When one NH3 molecule in amorphous hydrogenated silicon nitride (SiN:H) with 20 atomic percent hydrogen (simulation cell Si₄₄N₆₂H₂₆) (one supercell's bottleneck, ring window of 7 Si + 7 N atoms, centered 1.45 Å from the nearest atom of the guest-free host, minimum contact distance d(H–H) = 1.67 Å) is calculated with rev-vdW-DF2 on r2SCAN+rVV10 geometries (remark: not checked against measurements; the glass is a bond-switching model; bonds of the glass change; for the intact gas, which may also react with the glass; a lower path may be missing), the percolation barrier for permeation through the glass, measured from the free gas is 2.68 eV.